DFT results

compound; case; method; remark; threshold recoil energy E_th [eV]; ratio of threshold recoil energy to frozen-atom removal energy
OH/H-terminated Si(100)-(2×1) (one of each per dimer, all OH on the same side of the row) after replacement of 0.8 OH per nm² by Cl; recoil ejection of Cl from the surface, PKA: Cl with 1 Cl–Si bond to the surface, depth from topmost atom: 0.14 Å, direction: outward normal, cell: 1.18 nm², temperature: 0 K; r²SCAN molecular dynamics; this method missed its lab check on differences between elements' cohesive energies; 4.81; 1.16